Calculations on Ru2Rh2Pt in P-3m1 with DFT-r2SCAN yield a stiffness matrix element C11 of 540 GPa, a stiffness matrix element C12 of 186 GPa, a stiffness matrix element C13 of 171 GPa, a stiffness matrix element C33 of 532 GPa, a stiffness matrix element C44 of 119 GPa and a stiffness matrix element C14 of 19.6 GPa. Calculations on Ba2 Bi1 Pd2 in No. 71 with r2SCAN+rVV10 yield a size of the Pd NMR quadrupolar coupling C_Q of 206 MHz, a max. NQR freq. (Pd) of 61.3 MHz, a main component V_zz of the EFG tensor at Bi of -52.3 ×10²¹ V/m², a bismuth electric field gradient (EFG) asymmetry parameter of 0.51, a size of the Bi NMR quadrupolar coupling C_Q of 534 MHz and a max. NQR freq. (Bi) of 87.1 MHz. With r2SCAN+rVV10, we obtain for Ba2 Bi2 Ca2 S1 in No. 139 a convex hull distance ΔE_hull of 0.0 meV per atom, a cohesive energy of 4.00 eV atom⁻¹, a density of 5.31 g/cm³ and a SOC-corrected formation energy of -1.548 eV atom⁻¹. Calculations on Ni6Ge2P in P-62m with DFT-r2SCAN yield a Bader partial charge averaged over Ni sites of 0.05 e, a Bader partial charge averaged over Ge sites of 0.04 e and a Bader partial charge averaged over P sites of -0.41 e. With DFT-r2SCAN, we obtain for Pb2UTeO8 in P21/c a r2SCAN band gap without spin-orbit coupling of 2.04 eV. With DFT-r2SCAN, we obtain for Ge1 Sb2 Zr5 in No. 140 a reflectivity (450 nm) of 43 %, a reflectivity (550 nm) of 44 %, a reflectivity (633 nm) of 51 % and a reflectivity (650 nm) of 51 %. With DFT-r2SCAN, we obtain for KBa2Zn3F12 in R-3m a magnetic moment of 0.06 μB/atom. With DFT-r2SCAN, we obtain for Ag1 Ni1 Pd1 in No. 129 a resistivity–mean free path product along the worst axis of 12.6 ×10⁻¹⁶ Ω m² and a current spin polarization of 35 %. With DFT-r2SCAN, we obtain for F7 Pt1 Y1 in No. 14 a m_e* at 12° from c of 3.3 m0, a m_e* (12° from a*) of 11 m0 and an electron effective mass along the b axis of 16 m0. Calculations on Zr3S in I-4 with DFT-r2SCAN yield a free-carrier plasma energy without interband screening of 1.55 eV, an energy of the lowest-lying plasmon of 18.78 eV, a plasmonic quality factor −ε_1/ε_2 at 633 nm of 0.03, a solar absorptivity of the opaque material of 40 %, a daylight transmission at 10 nm thickness of 19 % and a width of the hyperbolic frequency range of 0.00 eV. Calculations on KTl2GaCl6 in P-3m1 with r2SCAN+rVV10 yield a d_NN(Ga–Cl) of 2.38 angstrom, a d_NN(K–Cl) of 3.08 angstrom and a d_NN(Tl–Cl) of 3.12 angstrom. With r2SCAN+rVV10, we obtain for CdCON₂H₄Cl₂ in No. 2 a Cd 4d electron count per atom (filled states) of 10, a mean energy of the filled cadmium 4d states measured from the valence band edge of -6.67 eV, a C 2p electron count per atom (filled states) of 1.6, a mean energy of the filled carbon 2p states measured from the valence band edge of -5.72 eV, an O 2p electron count per atom (filled states) of 4.8 and a mean energy of the filled oxygen 2p states measured from the valence band edge of -2.67 eV.